Simulation summary

| crystal | symmetry | case | theory | calculated band gap [eV] | lab value |
|---|---|---|---|---|---|
| CaNiPN (1 0 0) | No. 129 | 9.0 Å film | HSEsol | 0.00 | - |
| Sr₃SnGe₂F₁₈ | No. 155 | - | BLYP+D3(BJ) | 5.82 | - |
| Y₂ZnSiN₄ | No. 6 | - | r2SCAN | 1.63 | - |
| ordered Ta₃Te₁.₅S₀.₅ | No. 38 | - | r2SCAN+D3(BJ) | 0.00 | - |
| CaMg₂P₂O₈ (10-11) | No. 147 | 3.8 Å film | HSE06 | 6.20 | - |
| LaY₂Ga₃N₆ | No. 5 | - | SOGGA | 2.45 | - |
| Nb2CSb | R-3m | (11-20) surface, 6.5 Å film | HSE12s | 0.00 | - |
| β-RhBi₂ | - | - | PBEsol | 0.00 | RhBi2 (phase not stated): band gap = 0 eV (a metal, no gap) |
| AgCu2GaS4 | Pmn21 | - | GAM | 0.00 | - |
| SrCa2Te3 | Immm | (001) surface, 6.8 Å film | HSE06 | 1.49 | - |
| CaPt₂Ga₂ | No. 129 | - | vdW-DF3-opt2 | 0.00 | - |
| FePt₃Ga | No. 15 | - | HSEsol | 0.00 | - |